When S on O's site next to W on Hf's site in monoclinic HfO2 (P21/c) (in its lowest form at each charge) is calculated with DD-r2SCAN (remark: not checked against measurements), the relaxation volume (charge 0) is 0.3 Å³.
When the Au_Zr defect in monoclinic zirconia (M_tot = 1 μ_B at q = -2, M_tot = 0 μ_B at q = -3, metastable state at q = -3) is calculated with DD-r2SCAN (remark: such barriers missed their lab check, and real ones can be far lower), the classical capture barrier from the configuration-coordinate curves (electron capture at charge -2) is 0.12 eV and the Marcus capture barrier (electron capture at charge -2) is 0.04 eV.
We ran G0W0@r2SCAN + r2SCAN relaxation energies on the Pt_i defect in HZO (HfZrO4) (P-1, #2) (alloy with an ordered atomic arrangement) (remark: a lower state may be missing; spin-orbit coupling matters here, and is left out; less sure for a partly filled d or f shell; the host's gap may be too narrow; not converged with the cell's size; not checked against measurements) and found that its transition level above valence band (+2/0) is 3.36 eV and its transition level above valence band (0/-2) is 4.45 eV.
We ran hybrid DFT (HSE06) on Ge on Si's site next to Si on C's site in 4H-SiC (P63mc) (on the hexagonal site of Si and the quasi-cubic site of C, net spin 1 μB at charge +1 and 0 μB at charge 0) (remark: the same atoms are lower as another defect; such values missed their lab check) and found that its emission width at 0 K (electron capture at charge +1) is 0.40 eV.